{"formula": "Al₂NaKBr₈", "sg": "R3̄, rhombohedral", "xc": "r²SCAN+rVV10 shifted to the HSE06 gap", "photon energy at which the direct absorption coefficient reaches 1 μm⁻¹ [eV]": 5.61, "theoretical optical absorption onset relative to Eg [eV]": 0.10, "photon energy at which the direct absorption coefficient reaches 10 μm⁻¹ [eV]": 6.41, "direct optical absorption coefficient α at λ = 589 nm [per μm]": 0.00, "limiting efficiency of a 0.5-micrometre-thick solar cell based on the direct absorption spectrum [%]": 0.0}
{"formula": "InSrKCl₆", "sg": "P3̄1c, trigonal", "xc": "r²SCAN+rVV10 shifted to the HSE06 gap", "photon energy at which the direct absorption coefficient reaches 1 μm⁻¹ [eV]": 5.35, "theoretical optical absorption onset relative to Eg [eV]": 0.05, "photon energy at which the direct absorption coefficient reaches 10 μm⁻¹ [eV]": 5.63, "direct optical absorption coefficient α at λ = 589 nm [per μm]": 0.00, "limiting efficiency of a 0.5-micrometre-thick solar cell based on the direct absorption spectrum [%]": 0.0}
{"formula": "ZnSO₄", "sg": "Pnma, orthorhombic", "xc": "r²SCAN shifted to the HSE06 gap", "photon energy at which the direct absorption coefficient reaches 1 μm⁻¹ [eV]": 7.64, "theoretical optical absorption onset relative to Eg [eV]": 1.41, "photon energy at which the direct absorption coefficient reaches 10 μm⁻¹ [eV]": 8.24, "direct optical absorption coefficient α at λ = 589 nm [per μm]": 0.00, "limiting efficiency of a 0.5-micrometre-thick solar cell based on the direct absorption spectrum [%]": 0.0}
{"formula": "Sr(VO)2(PO4)2·4H2O", "sg": "Cc", "xc": "r²SCAN+U shifted to the HSE06 gap", "photon energy at which the direct absorption coefficient reaches 1 μm⁻¹ [eV]": 4.09, "theoretical optical absorption onset relative to Eg [eV]": 0.29, "photon energy at which the direct absorption coefficient reaches 10 μm⁻¹ [eV]": 6.52, "direct optical absorption coefficient α at λ = 589 nm [per μm]": 0.00, "limiting efficiency of a 0.5-micrometre-thick solar cell based on the direct absorption spectrum [%]": 0.0}